GGA-PBEsol predicts that a 2D form of GeBiSbTe4 has a formation energy of -0.10 eV/atom.
GGA-PBEsol gives orthorhombic Cs2SiP2 (Ibam) a formation energy of -0.53 eV/atom.
GGA-PBEsol predicts that W2Si3Ge (Amm2) has a formation energy of -0.32 eV/atom.
PET-MAD-S 1.6+D3(BJ) (machine-learned potential) gives CdHgTe2 (R3m) a formation energy of -0.37 eV/atom.
GGA-PBE predicts that Li2SO (P63mc) has a formation energy of -1.13 eV/atom.
r²SCAN predicts that cubic Cd4H5F3 (P-43m) has a formation energy of -0.63 eV/atom.
SCAN gives monoclinic SnSi2Ge3C6 (Cm) (remark: doubtful: it includes the strain energy of another functional's geometry) a formation energy of 0.28 eV/atom.
PET-MAD-S 1.6 (machine-learned potential) predicts that monoclinic ordered Al0.6Ga0.4P0.8Sb0.2 (Cm) has a formation energy of -0.52 eV/atom.
LDA gives HfZrSi2O8 (I-4) (remark: doubtful: it includes the strain energy of another functional's geometry) a formation energy of -3.57 eV/atom.
GGA-PBEsol predicts that YSc2N3 (C2/m) (remark: doubtful: it includes the strain energy of another functional's geometry) has a formation energy of -1.96 eV/atom.
PET-OMat-S (machine-learned potential) gives trigonal ordered AlAs0.5Sb0.5 (P3m1) a formation energy of -0.27 eV/atom.
MACE-MPA-0 (machine-learned potential) gives monoclinic scandium indium aluminum oxide ScInAl2O6 (Cm) a formation energy of -2.78 eV/atom.
MACE-MPA-0 (machine-learned potential) gives orthorhombic HfZrPdPtSi2 (Pmc21) a formation energy of -1.07 eV/atom.
In the lab, AuSn4 (η, PtSn4 type, Aea2) shows a formation enthalpy of -39.5 kJ/mol. GGA-PBEsol predicts that η-AuSn4 (Ccce) has a formation energy of -0.14 eV/atom.
GGA-PBE gives tetragonal PdAu2Cu5 intermetallic (P4/mmm) a formation energy of -0.08 eV/atom.
PET-OMat-S (machine-learned potential) gives FePtNi2 (Pmmm) a formation energy of -0.11 eV/atom.